With rev-vdW-DF2, we obtain for the (11-20) surface of C5Ge (P3m1, trigonal) (8.3 Å film) a computed E_gap of 0.50 eV.